Simulation summary

optB88-vdW run on BeZnO2 (Pmn21) finished: average volume per atom = 9.4 Å³ per atom
DFT-LDA run on TiPtS3Se, two-dimensional crystal finished: enthalpy of formation = -0.85 eV per atom
GW (G₀W₀@PBE) run on rocksalt AlN finished: calculated bandgap = 6.05 eV; vs measured: AlN (adamantine, P63mc): band gap 6.2 eV (300 K)
DFT (PBE) run on Pt2Pd2GeSi3 (Pm) finished: average volume per atom = 15.7 Å³ per atom
PET-OMat-S (machine-learned potential) run on NaScFe2O4 (P4/mmm) finished: elastic stiffness constant C44 = 0.95 GPa
PBE+D3(BJ) run on Mo3ReS8 (Pmm2), uniaxially strained by -0.5% along [001] finished: average volume per atom = 17.1 Å³ per atom
DFT (PBEsol) run on Pb2TiSnO6 (P4mm), +2% biaxial (001) strain at constant perpendicular cell length finished: average nearest-neighbor distance ⟨dNN⟩ = 2.095 Å, shortest O–neighbor distance in the first coordination shell = 1.822 Å, d_max from O to its first coordination shell = 2.105 Å
GW (G₀W₀@PBE) run on TiCl4 (P2/c), lattice fixed to that of HfCl4 finished: calculated smallest direct gap = 4.950 eV
r2SCAN meta-GGA run on NiVFeO4 (Cc) finished: magnetic moment = 0.00 μ_B/atom; vs measured: NiVFeO4 (spinel, Fd-3m): saturation moment per atom 0.1 μB (0 K)
DFT (PBEsol) run on HfSn3Se8, two-dimensional crystal, strained +2% along both in-plane axes finished: electron affinity = 5.90 eV
revPBE+D3 run on Mg3Cd4HgSe8 (Pm) finished: enthalpy of formation = -0.81 eV per atom
DFT (PBEsol) run on EuNb2O6 (P4/mmm), uniaxially strained by -1% along [001] finished: average volume per atom = 13.5 Å³ per atom
r2SCAN meta-GGA run on HfTaGeO6 (Imm2), at a pressure of 5 GPa finished: a = 3.498 Å, lattice parameter b = 4.952 Å, c = 10.41 Å, mass density = 9.726 g cm⁻³, average nearest-neighbor distance ⟨dNN⟩ = 2.089 Å, shortest O–neighbor distance in the first coordination shell = 2.041 Å
DFT (PBE) run on LaBiAl2O6 (I-42m) finished: calculated smallest direct gap = 2.674 eV
DFT (PBEsol) run on HfZrW2Cr2 (Imm2), uniaxially strained by -0.8% along [010] finished: density of electronic states g(E) within roughly 0.2 eV on either side of the Fermi level = 0.542 states/eV per atom, energy difference ΔE with respect to the unstrained lattice = 0.878 meV atom⁻¹, uniaxial stress σ (positive in tension) = -2.083 GPa
PET-OMat-S (machine-learned potential) run on ZrSi2O6 (C222), at 4 GPa finished: average volume per atom = 16.8 Å³ per atom
RPBE run on TiTa2NbCo8 (R3m) finished: magnetic moment = 0.11 μ_B/atom
DFT (PBEsol) run on RhPt (R-3m) finished: average volume per atom = 14.3 Å³ per atom
MACE-MPA-0 (machine-learned potential) run on Ir3NiSi4 (R3) finished: average volume per atom = 12.9 Å³ per atom
GFN1-xTB (tight binding) run on Al3P2As (I-4m2) finished: average volume per atom = 21.5 Å³ per atom
LDA (VWN) run on WVS4 (P-6m2) finished: magnetic moment = 0.00 μ_B/atom
HSE06 hybrid DFT run on ScAlN2 (P4/mmm), +1.2% biaxial strain in the (100) plane finished: calculated bandgap = 1.79 eV
GLLB-SC run on K5NaSe3 (P-62m), at 1.5 GPa finished: calculated smallest direct gap = 4.062 eV
DFT (PBE) run on LiAg3Cl4 (C2/m) finished: mean distance d_avg of the 6 nearest atoms from the Cl site = 2.761 Å